{"compound": "CaY2Te2Se2", "space_group": "No. 10", "method": "GGA-PBE", "calculated energy gap [eV]": 0.89}
{"compound": "Al2PAs", "space_group": "P1", "method": "r²SCAN", "V/N [A^3/atom]": 21.6}
{"compound": "Ag", "system": "(001)-oriented surface, film 6.2 angstroms in thickness", "method": "PET-MAD-S 1.6 (machine-learned potential)", "surface formation energy [J/m^2]": 1.04, "measured": "Ag (Fm-3m): mean surface energy 1.1 J/m²"}
{"compound": "HfWO4", "space_group": "No. 65", "system": "(010)-oriented surface, film 10.5 angstroms in thickness", "method": "DFT-LDA", "near-Fermi-level density of states (DOS, window half-width ≈ 0.2 eV) [states/eV per atom]": 0.689}
{"compound": "Cd2HgSTe2", "space_group": "No. 44", "system": "(010)-oriented surface, film 6.7 angstroms in thickness", "method": "r²SCAN", "surface formation energy [J/m^2]": 0.28}
{"compound": "Fe2Co3Ni3", "space_group": "No. 115", "method": "PET-OMat-S (machine-learned potential)", "elastic stiffness c44 [GPa]": 138.0, "Poisson's ratio (Hill)": 0.287}
{"compound": "Rh2O3", "space_group": "R-3c", "system": "(0001) surface, 7.0 Å film", "method": "WC", "surface formation energy [J/m^2]": 1.61}
{"compound": "NdMn2Si2", "space_group": "No. 139", "system": "(100)-oriented surface, film 3.9 angstroms in thickness", "method": "PET-OMat-S (machine-learned potential)", "surface formation energy [J/m^2]": 1.72}
{"compound": "InAl5N6", "space_group": "P3m1", "system": "neutral Al-on-In antisite, 48-atom cell, from the pure elements", "method": "r²SCAN", "remark": "doubtful: it includes the strain energy of another functional's geometry", "ΔEf [eV]": -3.96}
{"compound": "α′-CoFe", "system": "(110)-oriented surface, film 12.1 angstroms in thickness", "method": "GGA-PBEsol", "remark": "doubtful: it includes the strain energy of another functional's geometry", "surface formation energy [J/m^2]": 3.16}
{"compound": "TiNbSiGe", "space_group": "No. 8", "system": "neutral Vac_Ge, 32-atom simulation cell", "method": "r²SCAN+SOC", "near-Fermi-level density of states (DOS, window half-width ≈ 0.4 eV) [states/eV per atom]": 0.524}
{"compound": "PdPt3Si4", "space_group": "No. 38", "system": "Co_Pt (site 2 of 2), doped with 16.7% cobalt", "method": "GGA-PBEsol", "cell parameter a [angstrom]": 3.352, "cell parameter along the b axis [angstrom]": 6.699, "c [angstrom]": 9.849, "average distance from the impurity site to the 6 nearest atoms [angstrom]": 2.392, "volume change per atom [%]": -3.002}
{"compound": "Sb4SSeTe4", "space_group": "No. 12", "system": "free-standing 2D crystal, 1 layer thick", "method": "PBE+D3(BJ)", "cleavage energy [J/m^2]": 0.44}
{"compound": "YScTa2O8", "space_group": "P2", "method": "HSE", "remark": "doubtful: it includes the strain energy of another functional's geometry", "ΔE_mix vs. P2/c YTaO4 and P2/c ScTaO4 [meV/atom]": 17.11}
{"compound": "2H-LaBr2", "space_group": "No. 194", "system": "free-standing 2D crystal, 1 layer thick", "method": "PBE+D3(BJ)", "vacuum work function [eV]": 4.05}
{"compound": "YScSi2O7", "space_group": "C2", "system": "Fe substituting for Si, 1 in 6", "method": "GGA-PBE", "remark": "doubtful", "ΔE_sub [eV]": 5.95}
{"compound": "TaVN2", "space_group": "No. 174", "method": "GGA-PBE", "remark": "doubtful: it includes the strain energy of another functional's geometry", "ΔEf [eV per atom]": -1.12}
{"compound": "HfSnS2Te2", "space_group": "Pm", "system": "sheet, 1 layer", "method": "PBE+D3(BJ)", "avg. NN distance rNN [angstrom]": 2.657, "separation of the outermost nuclei along the surface normal [angstrom]": 3.306, "cell parameter a [angstrom]": 3.760, "cell parameter along the b axis [angstrom]": 6.814}
{"compound": "MoTe2", "space_group": "P21/m", "system": "sheet, 2 layers", "method": "PBE+D3(BJ)", "cleavage energy [J/m^2]": 0.61}
{"compound": "Al2GaP2As", "space_group": "P3m1", "system": "(11-20) surface, 3.9 Å film", "method": "PBE+D3(BJ)", "electron affinity [eV]": 3.85}
{"compound": "VCrH", "space_group": "No. 8", "system": "(010)-oriented surface, film 7.2 angstroms in thickness", "method": "DFT-LDA", "remark": "doubtful", "near-Fermi-level density of states (DOS, window half-width ≈ 0.2 eV) [states/eV per atom]": 0.807}
{"compound": "Ag2Cu3Se4", "space_group": "No. 215", "method": "GGA-PBEsol", "near-Fermi-level density of states (DOS, window half-width ≈ 0.4 eV) [states/eV per atom]": 0.629}
{"compound": "Li9P2N", "space_group": "No. 166", "method": "DFT-LDA", "remark": "doubtful: it includes the strain energy of another functional's geometry", "ΔE_mix vs. P6/mmm Li3N and P6/mmm Li3P [meV/atom]": 40.98}
{"compound": "ordered Sc0.75In0.25N", "space_group": "No. 65", "method": "SevenNet-l3i5 (machine-learned potential)", "modulus of rigidity (Hill average) [GPa]": 106.4, "isotropic Young's modulus in the Voigt–Reuss–Hill (VRH) scheme [GPa]": 266.9}